First-principles data

At the DFT (r2SCAN) level, MgRuSc (Cmcm, No. 63) shows a volume of 17.6 Å³ per atom.
According to r2SCAN+rVV10, Cl₄Cu₂FrLi (I222, No. 23) has a quadrupole coupling size (Cl) of 18.9 MHz and a highest NQR line (Cl) of 9.57 MHz.
According to r2SCAN shifted to the HSE06 gap, Ag10Si4O13 (P-1) has a refractive index at long wavelengths of 2.07, an electronic permittivity of 4.30, a refractive index at 589 nm of 2.21, a birefringence at long wavelengths of 0.016, a birefringence at 589 nm of 0.041 and an onset of direct absorption at 1 per μm of 2.21 eV.
According to DFT (r2SCAN), Zr2Au (C2/m) has a states at the Fermi level per eV per atom of its element (Zr 4d) of 0.46 and a states at the Fermi level per eV per atom of its element (Au 5d) of 0.049.
According to DFT (r2SCAN), Al₂GaLaPt (I4mm, No. 107) has a states at Fermi level with spin-orbit coupling of 0.47 per eV per atom.
According to DFT (r2SCAN), Cu₅Ge₂ (Cmcm, No. 63) has an interband ε2 (0.5 eV) of 139, an interband ε2 (0.75 eV) of 65, an interband ε2 (1 eV) of 29, an interband ε2 (1.25 eV) of 15, an interband ε2 (1.5 eV) of 10 and an interband ε2 (2 eV) of 6.9.
At the DFT (r2SCAN) level, CuCrTiS4 (Imma) shows a largest spin moment within a sphere of 2.72 μB and a best other order less best altermagnet of -26 meV per magnetic atom.
At the hybrid DFT (HSE06) level, Cl₈Fe₂Hg (C2/m, No. 12) shows a computed least direct gap of 3.23 eV and a computed band gap with spin-orbit coupling of 3.21 eV.
According to r2SCAN+rVV10 shifted to the HSE06 gap, C11H12ClFN2O2 (P-1) has an onset of direct absorption at 1 per μm of 3.92 eV, a computed onset above band gap of 0.02 eV, an onset of direct absorption at 10 per μm of 4.08 eV, a direct absorption at 589 nm of 0.00 per μm and an efficiency of an ideal solar cell 0.5 μm thick by direct absorption of 0.1 %.
According to r2SCAN+U, InO₆V₂ (P1̄, No. 2) has a bulk over shear modulus of 2.09, a longitudinal sound speed of 6.80 km/s, a transverse sound speed of 3.67 km/s, a mean sound speed of 4.10 km/s, a Debye temperature of 542 K and a minimum lattice thermal conductivity of 1.5 W/(m K).
At the DFT (r2SCAN) level, NiPtY₂ (Amm2, No. 38) shows a field gradient Vzz (Ni) of -2.46 ×10²¹ V/m², a field gradient's asymmetry (Ni) of 0.92, a quadrupole coupling size (Ni) of 9.65 MHz and a highest NQR line (Ni) of 5.46 MHz.
According to DFT (r2SCAN), CuP₂Sr (Cmcm, No. 63) has an interband ε2 (3 eV) of 8.1 and an interband ε2 (5 eV) of 8.9.
According to DFT (r2SCAN), TiPtZn2 (P21/m) has a nearest neighbours (Zn–Zn) of 2.54 Å and a nearest neighbours (Ti–Pt) of 2.58 Å.
According to DFT (r2SCAN), WNiIr2 (I4/mmm) has a shear modulus of 158 GPa, a Young's modulus of 410 GPa, a Poisson ratio of 0.30, a density of 19 g/cm³, a hydrostatic bulk modulus of 334 GPa and a universal anisotropy index of 0.58.
According to DFT (r2SCAN), CoHf₆N₄ (Cmcm, No. 63) has a states at Fermi level with spin-orbit coupling of 0.32 per eV per atom and a cohesive energy with spin-orbit coupling of 6.95 eV/atom.
According to DFT (r2SCAN), Cu₂Pt₉Zn (P4/mmm, No. 123) has a resistivity times mean free path along worst axis of 9.70 ×10⁻¹⁶ Ω m².
According to GW (G0W0@r2SCAN), ordered In₀.₈₇₅Al₀.₁₂₅Sb (F4̄3m, No. 216) has a computed band gap of 0.53 eV.
At the r2SCAN+rVV10 level, ordered SrSe₀.₇₅S₀.₂₅ (R3̄m, No. 166) shows an elastic constant (C11) of 88.7 GPa, an elastic constant (C12) of 24.2 GPa, an elastic constant (C13) of 32.6 GPa, an elastic constant (C33) of 80.3 GPa, an elastic constant (C44) of 40.9 GPa and an elastic constant (C14) of -11.8 GPa.
According to DFT (r2SCAN), Ir₃Mg₂PtSi₄ (P4̄m2, No. 115) has an electrons per atom (filled shells, Pt 5d) of 9.0, a band centre from the Fermi level (filled shells, Pt 5d) of -5.02 eV, an electrons per atom (filled shells, Ir 5d) of 8.2, a band centre from the Fermi level (filled shells, Ir 5d) of -3.85 eV, an electrons per atom (filled shells, Si 3p) of 2.9 and a band centre from the Fermi level (filled shells, Si 3p) of -4.93 eV.
According to DFT (r2SCAN), AgAl₇ (P1̄, No. 2) has an absorption of a small sphere in water (400 to 700 nm) of 4.4 μm²/μm³ and an absorption of a small sphere in water (700 to 1350 nm) of 1.2 μm²/μm³.
According to r2SCAN+U, RbNp2Cl11 (Ibam) has a sizes of spin moments (with spin-orbit coupling, Np) of 2.03 μB.
According to DFT (r2SCAN), NiSiTa₄ (P4/mcc, No. 124) has an interband ε2 (0.5 eV) of 65, an interband ε2 (0.75 eV) of 40, an interband ε2 (1 eV) of 39, an interband ε2 (1.25 eV) of 35, an interband ε2 (1.5 eV) of 34 and an interband ε2 (2 eV) of 26.
According to DFT (r2SCAN), PaNi2H6 (P6/mmm) has a unscreened plasma energy of free electrons of 2.94 eV, a least unscreened plasma energy over polarisations of 2.57 eV, a lowest plasmon of 14.87 eV, a sunlight absorbed by an opaque piece of 58 %, a daylight through a 10 nm film of 34 % and a width of hyperbolic range of 0.00 eV.
At the r2SCAN shifted to the HSE06 gap level, Ga₅H₁₅Rb₈ (Fd3̄, No. 203) shows a refractive index at long wavelengths of 1.84, an electronic permittivity of 3.39, a refractive index at 589 nm of 1.93, a Abbe number of 13, an onset of direct absorption at 1 per μm of 3.71 eV and a computed onset above band gap of 0.04 eV.